r2SCAN meta-GGA run on monoclinic zirconium molybdate [C2/c, monoclinic], -1.5% uniaxial strain parallel to [001] finished: distance from zirconium to the furthest atom in its first coordination sphere = 2.278 angstrom, average Poisson strain = 0.379 %
r2SCAN meta-GGA run on monoclinic Ba2LaZrO6 [C2/m, monoclinic], external pressure of 12 GPa finished: distance from zirconium to the furthest atom in its first coordination sphere = 2.060 angstrom, volume change = -8.765 %
r2SCAN meta-GGA run on orthorhombic CuBiZrS4 [Imma, orthorhombic], external pressure of 1 GPa finished: distance from zirconium to the furthest atom in its first coordination sphere = 2.607 angstrom, volume change = -1.347 %
r2SCAN meta-GGA run on ZrRhPdAu [Pmmm] finished: distance from zirconium to the furthest atom in its first coordination sphere = 2.919 angstrom
r2SCAN meta-GGA run on CrB-type zirconium monosilicide, -1.2% uniaxial strain parallel to [010] finished: distance from zirconium to the furthest atom in its first coordination sphere = 2.891 angstrom, average Poisson strain = 0.231 %